monoclinic NSSc$_4$Se$_2$ (space group P2/m, no. 10) was studied in r2SCAN, where its permittivity at 633 nm (ε1) equals 1.0 and its permittivity at 633 nm (ε2) equals 7.1.
Within r2SCAN, tetragonal BaPt$_4$Si$_4$ (space group I4/m, no. 87) is found to have a permittivity at 633 nm (ε1) of 13 and a permittivity at 633 nm (ε2) of 11.